Computed values

* r-boron nitride (space group R3m, #160), uniaxial [11-20] strain of +1%: r2SCAN+rVV10 mean ε<sub>trans</sub> -0.099 %
* MgInAlO4 (space group R3m), +2% uniaxial strain along [0001]: r2SCAN mean ε<sub>trans</sub> -0.568 %
* SrSbBiO<sub>6</sub> (space group P312, #149), uniaxial [11-20] strain of +3%: r2SCAN mean ε<sub>trans</sub> -1.091 %
* Na<sub>2</sub>Bi<sub>2</sub>O<sub>2</sub>SSe (space group P4mm, #99), uniaxial [001] strain of -0.75%: r2SCAN mean ε<sub>trans</sub> 0.167 %
* K<sub>3</sub>TaSeTe<sub>3</sub> (space group R3m, #160), uniaxial [1-100] strain of +1.6%: HSE06 mean ε<sub>trans</sub> -0.845 %
* Ba<sub>2</sub>RhPd (space group R3m, #160), uniaxial [1-100] strain of +2.25%: r2SCAN mean ε<sub>trans</sub> -0.709 %
* Ir<sub>2</sub>Ni (space group P-3m1, #164), uniaxial [11-20] strain of -1%: r2SCAN mean ε<sub>trans</sub> 0.256 %
* Na<sub>2</sub>SnTeO<sub>6</sub> (space group R3, #146), uniaxial [0001] strain of +1%: r2SCAN mean ε<sub>trans</sub> -0.088 %
* ordered TaSnS<sub>3.5</sub>Se<sub>0.5</sub> (space group P3m1, #156), uniaxial [11-20] strain of -1.5%: r2SCAN+D3(BJ) mean ε<sub>trans</sub> 0.365 %
* hcp ruthenium, uniaxial [1-100] strain of -1%: r2SCAN mean ε<sub>trans</sub> 0.235 %
* SrMgAgSn<sub>2</sub> (space group I-4m2, #119), uniaxial [001] strain of -3%: r2SCAN mean ε<sub>trans</sub> 0.950 %
* w-indium nitride, uniaxial [1-100] strain of -1.5%: r2SCAN mean ε<sub>trans</sub> 0.479 %